DFT results

According to DFT-PBEsol, tetragonal CsGa2LiS4 (I-4, tetragonal) has a calculated smallest direct gap of 1.989 eV.

At the r²SCANh level, triclinic C4CoHgN4SSe3 (P1, triclinic) (on the lattice of CdHgC4N4Se3S) shows a calculated band gap of 2.9 eV.

At the TM level, tetragonal GeLaPRu2 (I4mm, tetragonal) shows a density of states within about 0.2 eV of the Fermi level of 0.439 states/eV per atom.

According to DFT (LDA), orthorhombic AlHg2KS4 (I222, orthorhombic) (at 0.5 GPa) has a calculated band gap of 1.1 eV.

At the DFT-r2SCAN level, rhombohedral Cd3MgTe5Zn (R3m, rhombohedral) shows a calculated band gap of 1.4 eV.

At the DFT-r2SCAN level, hexagonal Co3Ga2Sr (P6/mmm, hexagonal) shows a volume of 16 Å³ per atom.

At the DFT-r2SCAN level, rhombohedral CaMgTe2 (R-3m, rhombohedral) shows a hole mass (harmonic mean over directions) of 0.368 m_e.

At the DFT-r2SCAN level, tetragonal GeMg4SeTe4 (I4/mmm, tetragonal) (at 4 GPa) shows a lowest optical phonon at the zone centre (negative if imaginary) of -109.6 cm⁻¹.